We ran DFT-r2SCAN on monoclinic Ba$_2$Ti$_6$O$_{11}$N$_2$ (C2/m, monoclinic) and found that its hole effective mass at 6° from the c* axis is 1.3 m0, its m$_h$* (∥ b) is 1.4 m0 and its valence-band hole effective mass at an angle of 6° to a is 6.8 m0.

When orthorhombic La-Rh-Ir-In compound La$_2$RhIrIn$_4$ (Amm2, orthorhombic) is calculated with DFT-r2SCAN, the DOS at E$_F$ is 0.43 per eV per atom.

When triclinic CrTi$_5$(PO$_4$)$_6$ (P1, triclinic) is calculated with r2SCAN+U, the mean Bader atomic volume of chromium is 7.6 Å3, the mean Bader atomic volume of titanium is 8.7 Å3, the mean Bader atomic volume of phosphorus is 2.8 Å3 and the mean Bader atomic volume of oxygen is 15.3 Å3.

When monoclinic La-Zn-Al compound La$_6$ZnAl$_3$ (P2$_1$/m, monoclinic) is calculated with DFT-r2SCAN, the C$_{11}$ is 69.2 GPa, the C$_{12}$ is 26.9 GPa, the C$_{13}$ is 26.8 GPa, the C$_{22}$ is 60.8 GPa, the C$_{23}$ is 20.9 GPa and the C$_{33}$ is 74.7 GPa.

We ran r2SCAN+rVV10 on monoclinic FrHBr$_2$ (C2/c, monoclinic) and found that its density-of-states mass of conduction electrons is 0.38 m0, its conduction-band effective DOS at 300 K is 6e+18 cm⁻³, its ΔE to next CB is 1.35 eV, its valence-band hole effective mass is 4.3 m0, its density-of-states mass m$_d$* for holes is 7.5 m0 and its hole effective density of states (Nv) at 300 K is 5.1e+20 cm⁻³.

When tetragonal Zr-Nb-Ga compound Zr$_4$NbGa$_3$ (I4/mcm, tetragonal) is calculated with DFT-r2SCAN, the volume is 19.3 Å3/atom.

We ran DFT-r2SCAN on cubic Li-Nb-Ir-Al compound LiNbIrAl (F-43m, cubic) and found that its effective mass of electrons is 0.30 m0.

We ran r2SCAN+rVV10 on Sc4CBr4Cl (C2/m) and found that its width of the hyperbolic region is 0.44 eV and its average interband ε₂ between 800 and 2500 nm is 3.9.

We ran DFT-r2SCAN on orthorhombic Gd-Ni-In compound Gd$_2$Ni$_2$In (Cmmm, orthorhombic) and found that its mean Bader atomic volume of gadolinium is 18.5 Å3, its mean Bader atomic volume of nickel is 18.2 Å3 and its mean Bader atomic volume of indium is 30.2 Å3.

We ran DFT-r2SCAN on In8Sn2Bi (C2/m) and found that its plasma energy is 6.10 eV, its r.m.s. Fermi speed is 9.16 ×10⁵ m/s, its ρ$_{0λ}$ product is 13.0 ×10⁻¹⁶ Ω m², its minimum plasma frequency is 5.22 eV, its largest principal plasma frequency is 6.56 eV and its best-axis ρλ is 11.3 ×10⁻¹⁶ Ω m².

We ran r2SCAN shifted to the HSE06 gap on Eu2MgH6 (P-3m1) and found that its calculated optical absorption onset relative to E$_g$ is 0.43 eV, its direct absorption edge (α = 10 μm⁻¹) is 2.37 eV, its α$_{dir}$(589 nm) is 0.00 per μm and its ideal PCE at 0.5 μm absorber thickness (direct transitions only) is 14.6 %.

When monoclinic K$_3$Na$_3$FeCl$_8$ (potassium sodium iron chloride) (C2/m, monoclinic) is calculated with r2SCAN+U+rVV10, the formation enthalpy is -1.96 eV/atom.